Simulation summary

With LAK, we obtain for Pd3Bi2Se2 (C2/m) a N(E) within ~0.4 eV of E_F of 0.298 states/eV per atom.
Calculations on Fe6CdSi (R-3m) (FM spin arrangement) with rVV10 yield a calculated VBM–CBM gap of 0.00 eV.
With DFT-HSE06, we obtain for ordered Cd0.2Hg0.8Se0.2Te0.8 (Imm2) a V/N of 34.0 Å^3/atom.
Calculations on UCo2Ni2Sn (Imm2) (+1.2% biaxial strain in the (100) plane) with DFT-PBEsol yield a distance from Sn to its farthest first-shell neighbor of 3.010 Å and a (100) out-of-plane strain of -1.279 %.
With DFT-PBEsol, we obtain for Pt4CuZn3 (I4/mmm) (ε_biax = -1.5% in the (110) plane) a N(E) within ~0.2 eV of E_F of 0.267 states/eV per atom, an E_strain of 6.635 meV atom⁻¹ and a mean biaxial stress (tension positive) of -5.021 GPa.
With DFT-PBEsol, we obtain for Tl2MgBr2Cl2 (I4/mmm) a θ_D from the mean sound velocity of 146.4 K.
Calculations on MgPt2Al (P4/mmm) with DFT (LDA) (remark: doubtful: it includes the strain energy of another functional's geometry) yield a formation energy from the elements of -0.96 eV/atom.
With r²SCAN+D3(BJ), we obtain for rhombohedral tungsten disulphide (shear strain of +4.5% between the [1-100] and [11-20] directions) (remark: doubtful) a conduction-band effective mass of 0.58 m_e.
Calculations on SrZn7O8 (P3m1) with rigid-ion Morse (force field) yield a c44 of 30.11 GPa, a polycrystalline Poisson's ratio ν (Hill average) of 0.402, a polycrystalline longitudinal sound velocity of 5.345 km/s, a transverse elastic wave velocity in the polycrystal of 2.162 km/s and a θ_D from the mean sound velocity of 312.4 K.
With GW (G0W0 from r²SCAN), we obtain for V2MoO8 (Cmm2) a calculated VBM–CBM gap of 2.04 eV.
Calculations on In5SbTe9 (P31m) with SCAN+rVV10 yield a N(E) within ~0.4 eV of E_F of 0.271 states/eV per atom.
Calculations on NpAsS (P4/nmm) (+1% biaxial strain in the (001) plane) with DFT-PBEsol yield a (001) out-of-plane strain of -0.374 %.
Calculations on UCo2In (Fm-3m) with DFT-PBEsol yield a V/N of 15.9 Å^3/atom.
With DFT (LDA), we obtain for scandium thiophosphate (P-1) (ε_biax = -1.5% in the (001) plane) a conduction-band effective mass of 0.97 m_e.
With DFT-HSE06, we obtain for ordered Si0.5Ge2.5N4 (Pm) a lattice parameter a of 7.945 Å, a length of lattice vector b of 3.044 Å, a length of lattice vector c of 7.956 Å, a mass per unit volume of 5.009 g/cc, a mean nearest-neighbour (NN) spacing of 1.800 Å and an interaxial angle β in the conventional cell of 119.9 °.
Calculations on TaTiVMo5 (I4mm) with DFT-r2SCAN yield a N(E) within ~0.2 eV of E_F of 0.682 states/eV per atom.
With rev-vdW-DF2, we obtain for PdCuAuIn (Pmmm) a formation energy from the elements of -0.25 eV/atom.
Calculations on Cd2Sn3ZnO6 (P4mm) with r²SCAN+rVV10 yield a conduction-band effective mass of 0.35 m_e.
Calculations on a two-dimensional crystal of GeBiSbTe4 (ε_biax = +3.6% in plane) with HLE17 yield a calculated VBM–CBM gap of 0.16 eV.
Calculations on TiVRh (P2/c) (20 GPa) with DFT-r2SCAN yield a calculated VBM–CBM gap of 0.00 eV.
With rSCAN, we obtain for SrScAgTe3 (C2/m) a calculated lowest direct bandgap of 0.598 eV.
Calculations on WSb2 (Pa-3) with DFT-r2SCAN yield a V/N of 24.9 Å^3/atom.
With DFT-r2SCAN, we obtain for FeB-type titanium monosilicide (shear strain of +6.75% between the [001] and [010] directions) a mean nearest-neighbour (NN) spacing of 2.432 Å, a shortest Ti–X distance (X in the first shell) of 2.528 Å and a distance from Ti to its farthest first-shell neighbor of 2.753 Å.
With rigid-ion Morse (force field), we obtain for Ca4Sn3O10 (I4/mmm) (remark: without LO-TO splitting) a highest optical phonon frequency at Γ of 792 cm⁻¹.
Calculations on ordered CdS0.2Se0.2Te0.6 (Cm) with DFT-PBEsol yield a conduction-band effective mass of 0.05 m_e.
Calculations on V4Nb3 (R-3m) with MACE-MPA-0 (machine-learned potential) (remark: doubtful: it relaxed to a cell whose proportions differ from the given one's by over 8%) yield an arithmetic mean of the Voigt and Reuss shear moduli of 32.56 GPa, a Hill-averaged Young's modulus of 91.47 GPa, a c11 of 201.0 GPa, a c12 of 121.3 GPa, a c13 of 143.3 GPa and a c33 of 236.5 GPa.
With HSE03, we obtain for Ba2MnO3 (P-3m1) (at 4 GPa) a calculated VBM–CBM gap of 2.25 eV.
With OFR2, we obtain for L11 PtCu (R-3m) (ε_biax = +1.6% in the (10-10) plane) a N(E) within ~0.2 eV of E_F of 0.428 states/eV per atom, a Fermi velocity averaged over the Fermi surface of 7.432 10⁵ m/s, an E_strain of 6.715 meV atom⁻¹ and a mean biaxial stress (tension positive) of 5.350 GPa.
With DFT-HSE06, we obtain for Ca3Fe2O5I2 (I4/mmm) a largest atomic spin magnetic moment of 4.218 Bohr magnetons.
With RPA@r²SCAN, we obtain for Nb2MoPt (P4/mmm) a formation energy from the elements of -0.32 eV/atom.
With MS1, we obtain for TaWMo2S8 (Cm) (ε_biax = -1.2% in the (100) plane) a calculated VBM–CBM gap of 0.00 eV.
Calculations on MnIn12 (Im-3) with SevenNet-l3i5 (machine-learned potential) yield a c11 of 38.77 GPa, a c12 of 35.63 GPa and a c44 of 0.20 GPa.